First-principles data

cyclo[CH2CH2CH2CHCH] adsorbed on Ni/Si-terminated NiSi(010) (axes b < a < c); detailed balance with unit sticking on optB88-vdW//rev-vdW-DF2 (remark: the same calculation in rev-vdW-DF2 missed its lab check on binding energies); log10 of the desorption rate constant in s⁻¹ (200 °C) -1.8; log10 of the desorption rate constant in s⁻¹ (300 °C) 1.7; log10 of the desorption rate constant in s⁻¹ (400 °C) 4.1
gas-phase dissociative ionization e⁻ + AlMe2(SiMe3) → AlMe(SiMe3)⁺ + CH3 + 2 e⁻; ωB97M-V//ωB97X-D3(BJ) (remark: not checked against measurements); thermochemical threshold energy at 0 K 9.02 eV